First-principles data

We ran one-shot HSE06 on r2SCAN+rVV10 orbitals and geometries on a free film of layered hexagonal (P63/mmc) AlN (bare, from bulk and surface energies alone) (remark: the same calculation in r2SCAN+rVV10 missed its lab check; rough under about 2 nm) and found that its thickness below which it is more stable than the wurtzite (P63mc) phase (at that phase's density) is 1.7 nm.